| formula | system | functional | remark | result |
|---|---|---|---|---|
| amorphous In-Ga-Zn oxide (In:Ga:Zn = 1:2:1) | O atom (bonded to 1 In, 1 Ga and 1 Zn; 2.84 Å from the defect) at an O vacancy (charge +2; the missing O was bonded to 3 Ga; nearest metals Ga at 2.5 Å, Ga at 2.6 Å, Ga at 2.8 Å, Zn at 3.5 Å and Ga at 3.6 Å) | LAK on r2SCAN geometries | such values missed their lab check; a learned potential made the glass; includes a lasting rearrangement of the glass | ¹⁷O quadrupole coupling constant (C_Q) -4.35 MHz |
| amorphous InGaZnO4 of low density (5.24 g/cm³) | O atom (bonded to 1 In and 2 Ga; 3.11 Å from the defect) (the higher in coupling of 2 such) at an O vacancy (charge 0; the missing O was bonded to 2 In and 1 Ga; nearest metals In at 2.4 Å, In at 2.5 Å, Ga at 3.1 Å, Ga at 3.4 Å and In at 3.5 Å) | LAK on r2SCAN geometries | such values missed their lab check; a learned potential made the glass | ¹⁷O quadrupole coupling constant (C_Q) 5.02 MHz |
| amorphous In-Zn-O with In:Zn = 1:2 | O atom (bonded to 2 In and 2 Zn at 1.98 to 2.18 Å), defect-free quenched configuration #2 | DFT (r2SCAN) | such values missed their lab check; a learned potential made the glass | ¹⁷O quadrupole coupling constant (C_Q) 3.08 MHz; EFG tensor asymmetry 0.82 |
| amorphous In-Ga-Zn oxide (In:Ga:Zn = 1:1:2) | O atom (bonded to 2 In and 2 Zn; 2.85 Å from the defect) at interstitial H (charge -1; as a hydroxyl; nearest metals Zn at 2.5 Å, Zn at 2.6 Å, Ga at 2.9 Å, In at 3.4 Å and Ga at 3.5 Å) | LAK on r2SCAN geometries | such values missed their lab check; a learned potential made the glass; metals trap two of the electrons, and in HSE06 such forms are almost never as stable as charge +1 | ¹⁷O quadrupole coupling constant (C_Q) 1.58 MHz |
| amorphous InGaZnO_x (In/Ga/Zn molar ratio 5/1/6) | O atom (bonded to 2 In and 2 Zn; 2.92 Å from the defect) at interstitial H (charge -1; as H on metal; nearest metals In at 1.9 Å, In at 2.0 Å, In at 2.2 Å, Zn at 2.9 Å and In at 3.5 Å) | LAK on r2SCAN geometries | such values missed their lab check; a learned potential made the glass; usually not the lowest form at this charge; includes a lasting rearrangement of the glass | ¹⁷O quadrupole coupling constant (C_Q) -1.13 MHz |
| amorphous Ga2O3 | O atom (bonded to 3 Ga at 1.81 to 1.90 Å), defect-free, quenched sample 4 | HSE06 on r2SCAN geometries | such values missed their lab check; a learned potential made the glass | ¹⁷O quadrupole coupling constant (C_Q) 5.37 MHz |
| amorphous In-Ga-Zn oxide (In:Ga:Zn = 2:1:1) | O atom (bonded to 3 In and 1 Zn; 3.50 Å from the defect) (the higher in coupling of 2 such) at an O vacancy (charge 0; the missing O was bonded to 2 In and 1 Ga; nearest metals Ga at 1.6 Å, In at 1.7 Å, In at 2.2 Å, Zn at 3.8 Å and In at 3.9 Å) | HSE06 on r2SCAN geometries | such values missed their lab check; a learned potential made the glass | ¹⁷O quadrupole coupling constant (C_Q) 2.31 MHz |
| amorphous InGaZnO_x (In/Ga/Zn molar ratio 1/4/1) | O atom (bonded to 4 Ga; to 3 Ga without the defect; 2.64 Å from the defect) at an O vacancy holding one H (charge -1; as H on metal; the missing O was bonded to 3 Ga; nearest metals Ga at 1.5 Å, Ga at 1.6 Å, Ga at 2.1 Å, Ga at 2.7 Å and Ga at 3.4 Å) | DFT (r2SCAN) | such values missed their lab check; a learned potential made the glass; metals trap two of the electrons, and in HSE06 such forms are almost never as stable as charge +1 | ¹⁷O quadrupole coupling constant (C_Q) 2.42 MHz; EFG tensor asymmetry 0.57 |
| amorphous In-Zn-O with In:Zn = 5:1 | O atom (bonded to 4 In; 3.76 Å from the defect) at an O vacancy holding one H (charge +1; as H on metal; the missing O was bonded to 1 In and 2 Zn; nearest metals In at 1.8 Å, Zn at 2.1 Å, Zn at 2.7 Å, In at 3.6 Å and In at 3.6 Å) | HSE06 on r2SCAN geometries | such values missed their lab check; a learned potential made the glass | ¹⁷O quadrupole coupling constant (C_Q) -2.23 MHz |
| amorphous Ga-Zn oxide (Ga:Zn = 1:5) | O atom (bonded to 4 Zn; 3.96 Å from the defect) at interstitial H (charge +1; as a hydroxyl; nearest metals Zn at 2.4 Å, Zn at 2.6 Å, Zn at 2.6 Å, Zn at 2.6 Å and Zn at 2.7 Å) | LAK on r2SCAN geometries | such values missed their lab check; a learned potential made the glass | ¹⁷O quadrupole coupling constant (C_Q) 1.47 MHz |
| amorphous In-Ga-Zn oxide (In:Ga:Zn = 4:2:3) | O atom (bonded to 2 In, 1 Ga and 1 Zn; 3.08 Å from the defect) at interstitial H (charge -1; as H on metal; nearest metals In at 1.8 Å, Zn at 1.8 Å, Ga at 2.8 Å, In at 2.9 Å and Zn at 3.0 Å) | DFT (r2SCAN) | such values missed their lab check; a learned potential made the glass; usually not the lowest form at this charge | ¹⁷O quadrupole coupling constant (C_Q) 2.33 MHz; EFG tensor asymmetry 0.20 |
| amorphous In-Ga-O with In:Ga = 2:1 | O atom (bonded to 3 In at 2.10 to 2.12 Å), defect-free quenched configuration #1 | DFT (r2SCAN) | such values missed their lab check; a learned potential made the glass | ¹⁷O quadrupole coupling constant (C_Q) 4.34 MHz; EFG tensor asymmetry 0.30 |
| amorphous In-Ga-O with In:Ga = 1:5 | O atom (bonded to 2 In and 1 Ga at 1.79 to 2.13 Å), defect-free quenched configuration #2 | LAK on r2SCAN geometries | such values missed their lab check; a learned potential made the glass | ¹⁷O quadrupole coupling constant (C_Q) 4.56 MHz |
| amorphous InGaZnO_x (In/Ga/Zn molar ratio 3/1/2) | O atom (bonded to 1 In and 2 Zn at 1.91 to 2.07 Å), defect-free quenched configuration #5 | HSE06 on r2SCAN geometries | such values missed their lab check; a learned potential made the glass | ¹⁷O quadrupole coupling constant (C_Q) 4.50 MHz |
| amorphous In-Zn oxide (In:Zn = 1:1) | O atom (bonded to 3 In and 1 Zn at 2.01 to 2.32 Å), defect-free, quenched sample 1 | r2SCAN with semicore states | such values missed their lab check; a learned potential made the glass | ¹⁷O quadrupole coupling constant (C_Q) 2.75 MHz |
| amorphous InGaZnO_x (In/Ga/Zn molar ratio 1/3/6) | O atom (bonded to 4 Zn; 3.35 Å from the defect) at an O vacancy holding one H (charge +1; as H on metal; the missing O was bonded to 1 Ga and 3 Zn; nearest metals Zn at 1.8 Å, Zn at 1.9 Å, Zn at 2.3 Å, Ga at 2.8 Å and Zn at 3.3 Å) | HSE06 on r2SCAN geometries | such values missed their lab check; a learned potential made the glass | ¹⁷O quadrupole coupling constant (C_Q) 1.00 MHz |
| amorphous In-Ga-O with In:Ga = 1:2 | O atom (bonded to 2 In and 1 Ga at 1.85 to 2.09 Å), defect-free quenched configuration #2 | r2SCAN with semicore states | such values missed their lab check; a learned potential made the glass | ¹⁷O quadrupole coupling constant (C_Q) 6.37 MHz |
| In₂O₃ with an amorphous structure | O atom (bonded to 3 In; to 4 In without the defect; 2.81 Å from the defect) at an O vacancy holding two H (charge +2; as one H on metal and a hydroxyl; the missing O was bonded to 4 In; nearest metals In at 2.0 Å, In at 2.3 Å, In at 2.4 Å, In at 3.0 Å and In at 3.7 Å) | LAK on r2SCAN geometries | such values missed their lab check; a learned potential made the glass | ¹⁷O quadrupole coupling constant (C_Q) -3.12 MHz |
| amorphous In-Ga-Zn oxide (In:Ga:Zn = 1:3:2) | O atom (bonded to 2 Ga and 1 Zn; 3.65 Å from the defect) (the higher in coupling of 2 such) at interstitial H (charge -1; as H on metal; nearest metals Ga at 1.6 Å, Ga at 2.4 Å, Zn at 2.4 Å, Ga at 2.8 Å and Zn at 2.9 Å) | DFT (r2SCAN) | such values missed their lab check; a learned potential made the glass; usually not the lowest form at this charge; includes a lasting rearrangement of the glass | ¹⁷O quadrupole coupling constant (C_Q) 5.62 MHz; EFG tensor asymmetry 0.22 |
| amorphous In-Ga-Zn oxide (In:Ga:Zn = 3:1:1) | O atom (bonded to 1 In and 3 Zn; 3.84 Å from the defect) at interstitial H (charge -1; as a hydroxyl; nearest metals Zn at 2.3 Å, Zn at 2.5 Å, In at 2.5 Å, In at 2.8 Å and Ga at 3.0 Å) | DFT (r2SCAN) | such values missed their lab check; a learned potential made the glass; metals trap two of the electrons, and in HSE06 such forms are almost never as stable as charge +1; includes a lasting rearrangement of the glass | ¹⁷O quadrupole coupling constant (C_Q) 3.26 MHz; EFG tensor asymmetry 0.80 |
| amorphous InGaZnO_x (In/Ga/Zn molar ratio 10/1/1) | O atom (bonded to 2 In and 1 Ga; 3.60 Å from the defect) at interstitial H (charge +1; as a hydroxyl; nearest metals Zn at 2.4 Å, In at 2.6 Å, Ga at 2.6 Å, In at 2.7 Å and In at 2.8 Å) | DFT (r2SCAN) | such values missed their lab check; a learned potential made the glass | ¹⁷O quadrupole coupling constant (C_Q) 2.56 MHz; EFG tensor asymmetry 0.82 |
| amorphous InGaZnO_x (In/Ga/Zn molar ratio 3/2/1) | O atom (bonded to 2 In and 2 Ga; 3.46 Å from the defect) at interstitial H (charge +1; as a hydroxyl; nearest metals In at 2.5 Å, In at 2.7 Å, In at 2.7 Å, In at 2.9 Å and Ga at 2.9 Å) | LAK on r2SCAN geometries | such values missed their lab check; a learned potential made the glass | ¹⁷O quadrupole coupling constant (C_Q) 3.75 MHz |
| amorphous InGaZnO_x (In/Ga/Zn molar ratio 1/1/4) | O atom (bonded to 1 Ga and 3 Zn; 3.77 Å from the defect) at interstitial H (charge -1; as H on metal; nearest metals Zn at 1.7 Å, Zn at 1.8 Å, Zn at 2.2 Å, Zn at 2.7 Å and Zn at 2.9 Å) | HSE06 on r2SCAN geometries | such values missed their lab check; a learned potential made the glass; usually not the lowest form at this charge | ¹⁷O quadrupole coupling constant (C_Q) -2.87 MHz |
| amorphous InGaZnO_x (In/Ga/Zn molar ratio 2/1/3) | O atom (bonded to 2 In and 2 Zn; to 3 In and 2 Zn without the defect; 2.69 Å from the defect) at an O vacancy (charge +2; the missing O was bonded to 1 In and 2 Zn; nearest metals Zn at 2.2 Å, Zn at 2.3 Å, In at 2.4 Å, Zn at 3.1 Å and In at 3.1 Å) | HSE06 on r2SCAN geometries | such values missed their lab check; a learned potential made the glass | ¹⁷O quadrupole coupling constant (C_Q) -2.49 MHz |